- Ag3AsSn6 in P2/m, No. 10: r2SCAN meta-GGA volume 28.1 Å³ per atom
- NiPtSi2V2 in Pmn21, No. 31: r2SCAN meta-GGA volume 13.4 Å³ per atom
- Ca4Ge5O24Sr4Ti3 in I41/a, No. 88: r2SCAN meta-GGA volume 13.1 Å³ per atom
- F20In3NO2RbSc3 in P1, No. 1: r2SCAN meta-GGA volume 15.4 Å³ per atom
- GeIr2O7 in C2221, No. 20: r²SCAN+rVV10 volume 10.1 Å³ per atom
- CuO3Sn2 in P-1, No. 2: r²SCAN+rVV10 volume 13.2 Å³ per atom
- Sc2SnTe5 in C2/m, No. 12: r²SCAN+rVV10 volume 31.2 Å³ per atom
- As2BaO6 in R3, No. 146: r2SCAN meta-GGA volume 13.4 Å³ per atom